{"compound": "a-InGaZnO4 (cooling rate 3 K/ps)", "system": "O atom (bonded to 3 In; 3.92 Å from the defect) at an O vacancy holding one H (charge -1; as H on metal; the missing O was bonded to 2 In and 1 Ga; nearest metals Ga at 1.7 Å, In at 1.8 Å, In at 2.2 Å, Ga at 3.3 Å and Zn at 3.5 Å)", "method": "HSE06 on r2SCAN geometries", "remark": "such values missed their lab check; a learned potential made the glass; it may ionize in a larger cell; metals trap two of the electrons, and in HSE06 such forms are almost never as stable as charge +1", "¹⁷O QCC (C_Q) [MHz]": 4.28}